DFT results

| formula | space group | system | theory | remark | result |
|---|---|---|---|---|---|
| MoBiN3 | Ama2, #40 | - | DD-r²SCANH | - | onset of the high-absorption region (α ≥ 10/μm) 1.928 eV; R at 589 nm 37.44 %; n(589 nm) 3.927; absorption index k at 589 nm 0.913; n(193 nm) 2.143; absorption index k at 193 nm 1.911 |
| Y3PtLi2 | P-3m1 | - | LAK | doubtful: it includes the strain energy of another functional's geometry | ΔHf -0.45 eV per atom |
| Cu2Rb5KBr4 | C2/m, #12 | on the lattice of KRb5Au2Br4 | HSE06 | - | bulk modulus B 11 GPa |
| Cs6OSe2 | P-3m1, #164 | at 0.5 GPa | HSE06 | - | atomic volume 38.1 Å³ per atom |
| AlAgBaF6 | P312, #149 | at 1.5 GPa | MACE-MPA-0 (machine-learned potential) | - | atomic volume 16.6 Å³ per atom |
| CdPb5Se3Te3 | P3m1, #156 | -1.5% biaxial strain in the (11-20) plane | HSE06 | - | computed band gap Eg 0.94 eV |
| AuSr2LiO4 | P4/mmm, #123 | -1% biaxial strain in the (001) plane | HSE06 | - | computed smallest direct gap 3.089 eV; directional harmonic mean hole mass ⟨1/mh*⟩⁻¹ 1.317 mₑ; total energy per atom referenced to zero strain 2.795 meV per atom; mean in-plane stress (negative in compression) -2.978 GPa |
| W2Al2O7 | C2/m, #12 | - | SCAN | - | density of states N(E) averaged over approximately EF ± 0.4 eV 0.245 states/eV per atom |